Calculated properties

Calculations on potassium hexafluorocobaltate(III) (K<sub>3</sub>CoF<sub>6</sub>) (No. 225) with r2SCAN+U yield a net magnetization of 0.00 Bohr magnetons per atom.
With r²SCAN, we obtain for RbAs<sub>2</sub>F<sub>7</sub> (No. 5) a net magnetization of 0.00 Bohr magnetons per atom.